## 4H-SiC, complex of Sc incorporated on the Si sublattice and an interstitial F atom, 4H polytype, charge +1, spin 1/2, on the quasi-cubic site of Si, about Cs symmetry, nucleus: Sc with 1 F at 1.88 Å, 4 C at 2.06 to 2.20 Å and 3 Si at 2.60 Å, part of the defect, 2.17 Å from the atom with the most spin
HSE06 results
net spin on the atom (in its Voronoi cell): 0.089 electrons
net s spin on the atom (in its PAW sphere): 0.003 electrons
net p spin on the atom (in its PAW sphere): 0.028 electrons
net d spin on the atom (in its PAW sphere): 0.092 electrons

## monoclinic HfO2 (space group P2_1/c), complex of Nb incorporated on the Hf sublattice and an interstitial N atom, charge -1, spin 1/2, about C1 symmetry, nucleus: Hf with 7 O at 2.02 to 2.28 Å, 3.28 Å from the atom with the most spin
DD-PBE0 on HSE06 geometries results
remark: this charge is never the stable one
net spin on the atom (in its Voronoi cell): 0.000 electrons

## HfSiO4 (space group I4_1/amd), complex of a Si antisite on the Hf site and a Si antisite on the Hf site, charge +1, spin 1/2, about C1 symmetry, nucleus: Hf with 8 O at 2.07 to 2.30 Å, 4.23 Å from the atom with the most spin
DD-PBE0 on HSE06 geometries results
net spin on the atom (in its Voronoi cell): 0.000 electrons

## diamond cubic Si (space group Fd-3m), complex of a substitutional Sn dopant and an interstitial Ni atom, charge +1, spin 1/2, about Cs symmetry, nucleus: Si with 4 Si at 2.34 to 2.47 Å and 1 Ni at 2.37 Å, 2.37 Å from the atom with the most spin, mean of 2 alike
DD-PBE0 on HSE06 geometries results
remark: sensitive to the k-mesh
net spin on the atom (in its Voronoi cell): 0.015 electrons

## hexagonal La2O3, complex of Hf incorporated on the La sublattice and a La-site vacancy, charge -3, spin 1/2, about C1 symmetry, nucleus: La with 7 O at 2.33 to 2.75 Å, 6.8 Å from the atom with the most spin
HSE06 results
remark: not fully relaxed; probably depends on the cell's size
net spin on the atom (in its Voronoi cell): 0.004 electrons
net d spin on the atom (in its PAW sphere): 0.002 electrons
net f spin on the atom (in its PAW sphere): 0.001 electrons

## ordered Hf0.5Zr0.5O2 (space group Pc), W incorporated on the Hf sublattice, polar orthorhombic phase, Hf and Zr in alternate (001) planes, charge +1, spin 1/2, about C1 symmetry, nucleus: Zr with 7 O at 2.03 to 2.28 Å, 3.49 Å from the atom with the most spin
DD-PBE0 on HSE06 geometries results
net spin on the atom (in its Voronoi cell): 0.003 electrons

## β-Si3N4, complex of P incorporated on the Si sublattice and Ti incorporated on the Si sublattice, charge -2, spin 1/2, about C1 symmetry, nucleus: Si with 4 N at 1.68 to 1.75 Å, 3.1 Å from the atom with the most spin, the higher in isotropic coupling's size of 2 such
PBEsol on HSE06 geometries results
net spin on the atom (in its Voronoi cell): 0.009 electrons

## Ge-I, interstitial Zn atom, at the measured lattice, charge +1, spin 1/2, about Td symmetry, nucleus: Ge with 4 Ge at 2.44 to 2.45 Å, 10.11 Å from the atom with the most spin, mean of 12 alike
HSE06 results
remark: probably depends on the cell's size
net spin on the atom (in its Voronoi cell): 0.004 electrons
net p spin on the atom (in its PAW sphere): 0.001 electrons

## cubic Y2O3, Cu incorporated on the Y sublattice, charge -1, spin 1/2, on the Y site with 6 O at a mean 2.28 Å, about C1 symmetry, nucleus: Y with 6 O at 2.24 to 2.33 Å, 3.57 Å from the atom with the most spin
PBEsol on HSE06 geometries results
net spin on the atom (in its Voronoi cell): 0.003 electrons

## zinc-blende GaAs (space group F-43m), complex of Mg incorporated on the Ga sublattice and an As-site vacancy, charge +1, spin 1/2, about C3v symmetry, nucleus: Ga with 3 As at 2.42 to 2.43 Å, with the most spin, mean of 3 alike
DD-PBE0 on HSE06 geometries results
remark: this charge is never the stable one; not fully relaxed
net spin on the atom (in its Voronoi cell): 0.174 electrons

## C (space group Fd-3m), complex of a substitutional Al dopant and a single vacancy, charge -1, spin 1, about D3d symmetry, nucleus: C with 4 C at 1.54 to 1.55 Å, 2.46 Å from the atom with the most spin, mean of 6 alike
r2SCAN on HSE06 geometries results
net spin on the atom (in its Voronoi cell): 0.016 electrons

## zinc-blende InP (space group F-43m), In on P's site, charge +1, spin 3/2, about Td symmetry, nucleus: In with 3 P at 2.54 Å and 1 In at 2.84 Å, 2.84 Å from the atom with the most spin, mean of 4 alike
r2SCAN on HSE06 geometries results
net spin on the atom (in its Voronoi cell): 0.205 electrons

## alpha-Al2O3, complex of Ca incorporated on the Al sublattice and F incorporated on the O sublattice, charge +2, spin 1, about C1 symmetry, nucleus: F with 2 Al at 1.84 to 2.01 Å and 1 Ca at 2.10 Å, part of the defect, 5.7 Å from the atom with the most spin
PBEsol on HSE06 geometries results
net spin on the atom (in its Voronoi cell): 0.000 electrons